| crystal | symmetry | system | theory | E$_f$ [eV atom⁻¹] | measured |
|---|---|---|---|---|---|
| tetragonal RuZrO$_4$ | #109 | - | r2SCANh | -2.38 | - |
| Ca4MgO5 | C2/m | - | r2SCAN+U | -3.18 | - |
| AgBiI | P-3m1 | - | optB86b-vdW | -0.04 | - |
| monoclinic FeGeF$_7$ | #10 | - | r2SCAN+U+rVV10 | -2.59 | - |
| monoclinic PdCu$_2$GeO$_5$ | #10 | - | r²SCAN | -1.05 | - |
| monoclinic Fe$_{12}$Bi$_{14}$O$_{39}$ | #5 | - | r2SCAN+rVV10 | -1.44 | - |
| MnC4N6 | Pnnm | - | r²SCAN | 0.18 | - |
| triclinic Al$_3$YSe$_6$ | #2 | - | r2SCAN+rVV10 | -1.27 | - |
| Na4Li8Sn3Te2S10 | C2 | - | HSEsol | -1.03 | - |
| rhombohedral SnCoY$_2$O$_6$ | #146 | - | r2SCAN+U+rVV10 | -2.78 | - |
| monoclinic Al$_3$In$_2$N$_5$ | #4 | - | r²SCAN | -1.00 | - |
| monoclinic tungsten dioxide | #11 | - | r2SCAN+rVV10 | -1.88 | WO2 (P21/c): formation enthalpy -134 kcal/mol, or -1.94 eV/atom |
| tetragonal NiSc$_2$Ca | #129 | - | r²SCAN | -0.16 | - |
| monoclinic CaSr$_4$Si$_2$ | #15 | - | r²SCAN | -0.37 | - |
| Sr2LaScO5 | P21 | - | r²SCAN | -3.41 | - |
| tetragonal WRuO$_4$N | #113 | - | r2SCAN+rVV10 | -1.60 | - |
| VAl4C4 | P21/m | - | r²SCAN | -0.15 | - |
| triclinic AgNaXeO$_2$ | #2 | - | r²SCAN | -0.60 | - |
| tetragonal Cs$_{15}$VP$_4$O$_{16}$Se$_4$ | #82 | - | r²SCAN | -2.09 | - |
| monoclinic InRuCaGe$_2$ | #11 | - | r²SCAN | -0.42 | - |
| monoclinic Ga$_5$Fe$_3$O$_{12}$ | #6 | - | r²SCAN | -1.90 | - |
| cubic Sn$_{16}$Ge | #227 | no spin | r²SCAN | 0.04 | - |
| Ta2NbO8 | P-1 | - | r²SCAN | -2.85 | - |
| CoBaTe3 | P2_1/c, No. 14 | - | r²SCAN | -0.86 | - |
| monoclinic Fe$_2$CoCa$_2$N$_3$ | #12 | - | r²SCAN | -0.56 | - |
| ScNb3Fe8 | P3m1 | - | r²SCAN | -0.06 | - |
| hexagonal Ga$_2$Fe$_3$Zr$_3$Si | #189 | - | r²SCAN | -0.48 | - |
| rhombohedral SnMnMg$_2$O$_6$ | #146 | - | r2SCAN+U+rVV10 | -2.36 | - |
| monoclinic Ru$_2$Co$_{15}$Lu$_2$ | #8 | - | r²SCAN | -0.07 | - |
| tetragonal MoZn$_4$N$_4$ | #82 | - | r²SCAN | -0.23 | - |
| rhombohedral SnV$_6$La$_{12}$ | #148 | no spin | r²SCAN | 0.21 | - |
| Gd3Ni2Pb | P21/m | - | r²SCAN | -0.45 | - |